When an In atom (bonded to 6 O; to 5 O without the defect; 2.88 Å from the defect) at interstitial H (charge -1; as a hydroxyl; nearest metals Ga at 2.4 Å, Zn at 2.6 Å, Ga at 2.6 Å, In at 2.7 Å and In at 2.9 Å) in a-InGaZnO4 (cooling rate 3 K/ps) is calculated with r²SCAN (remark: such values missed their lab check, which had only other elements; a learned potential made the glass; metals trap two of the electrons, and in HSE06 such forms are almost never as stable as charge +1; includes a lasting rearrangement of the glass; the sign means little, as η is near 1), the C_Q(¹¹⁵In) is 81 MHz and the quadrupolar asymmetry parameter η_Q is 0.94.